First-principles data

low-density a-InGaZnO4 (ρ = 5.53 g/cm³), In atom (with a share of the trapped electrons; neighbours O at 2.07, 2.28, 2.29 and 2.37 Å; nearest metal Zn at 2.73 Å; 2.83 Å from the defect) at interstitial H (charge -1; as a hydroxyl; nearest metals Zn at 2.4 Å, Ga at 2.4 Å, Ga at 2.5 Å, Ga at 2.6 Å and In at 2.7 Å); HSE06 ΔSCF on r2SCAN geometries (remark: not checked against measurements; a learned potential made the glass; metals trap two of the electrons, and in HSE06 such forms are almost never as stable as charge +1; includes a lasting rearrangement of the glass; without the cell's charged background, about 0.2 eV higher per unit of positive charge); core-electron binding energy shift ΔCEBE of In 3d from the In mean in the defect-free film -0.51 eV